* In-doped (202̄1)[12̄10] symmetric tilt GB in hcp Ru, one solute per 0.72 nm² of boundary area: r²SCAN (remark: this method missed its lab check) segregation energy from a substitutional site in bulk Ru (negative if bound) (most stable site) -1.14 eV
* Ag at the coincidence interface of Ru(0001) with Si-terminated 3C-SiC(111), substituting on the most compressed Ru site, one solute atom per 0.76 nm², matched at 4:3 surface cells, rotated by 30°, SiC strained by 1.4% and 1.4%: r²SCAN (remark: not checked against measurements; an idealized interface, with no sites tried inside the SiC) segregation energy from a substitutional site in bulk Ru (negative if bound) 0.16 eV
* Ni-doped coincidence interface between Ru(0001) and Ti(0001), 1.01 nm² of interface per solute atom, supercell with 16:13 surface cells, rotation angle 13.9°, in-plane strains in Ti of 2.2% and 2.2%: GGA-PBEsol (remark: not checked against measurements; an idealized interface, with no sites tried inside the Ti) segregation energy from a substitutional site in bulk Ru (negative if bound) (most stable site) -0.61 eV
* Ni at the coincidence interface of Ru(0001) with N-terminated TiN(111), substituting on the most compressed Ru site, one solute atom per 1.01 nm², matched at 16:13 surface cells, rotated by 13.9°, TiN strained by 0.3% and 0.3%: r²SCAN (remark: not checked against measurements; an idealized interface, with no sites tried inside the TiN) segregation energy from a substitutional site in bulk Ru (negative if bound) -0.31 eV
* Ga-segregated Ru(0001)/α-quartz SiO₂(0001) coincidence interface, O-terminated, 1 solute per 0.82 nm², 13:4 surface unit cell match, twist angle 13.9°, SiO₂ strain -0.9% and -0.9%: GGA-PBEsol (remark: not checked against measurements; an idealized interface, with no sites tried inside the SiO2) segregation energy from a substitutional site in bulk Ru (negative if bound) (most stable site) -0.90 eV